crystal; symmetry; case; method; remark; calculated E_gap [eV]
In3Ga4SbAs6; Cm; -; HSE06 hybrid DFT; -; 0.33
SnGaTi₄N₂; #187; -; r2SCAN+SOC; -; 0.00
CdSiN₂; #122; -; vdW-DF2; -; 1.46
Co₂VTa₃; #42; -; r2SCAN-L; -; 0.00
ZrTi2CuO; I4/mcm; on the lattice of ZrTi2PdO; DFT (PBEsol); -; 0.00
WTiTa; #74; cell parameters taken from ZrTiW; HSE06 hybrid DFT; -; 0.00
Ag₄SrBaS₄; #12; -; rSCAN; -; 1.15
In₃AlP₃Bi; #160; -; HISS; -; 0.83
Ag2SnSe2Te; Cmc21; -; SOGGA; -; 0.00
InRuSr₂O₆; #225; -; HSE12s; not the ground state; 2.98
AuRh₂Ge; #123; -; DFT (PBEsol); -; 0.00
AlAgSTe; #9; -; evGW@r2SCAN; -; 2.81